Calculated properties

DFT (PBEsol) run on Pb7S5Se2 [I4/mmm], neutral lead antisite on the selenium site, 28-atom cell, from the pure elements finished: formation energy E_f = 2.13 eV
DFT-LDA run on V6MoFe [Pm-3], neutral vanadium antisite on the molybdenum site, 32-atom cell, from the pure elements (remark: doubtful: it includes the strain energy of another functional's geometry) finished: formation energy E_f = 0.03 eV